Computed values

hexagonal AlGe₅Mn₆Sc [#187]; r2SCAN; volume: 14.6 Å³/atom
Ce2WMoN6 [P21/c]; r2SCAN; volume: 12.1 Å³/atom
monoclinic Ag₂Ga₃Zn₃ [#12]; r2SCAN; volume: 16.5 Å³/atom
rhombohedral Cl₄CrCsH₁₈N₆O₈ [#148]; r²SCAN+U+rVV10; volume: 10.8 Å³/atom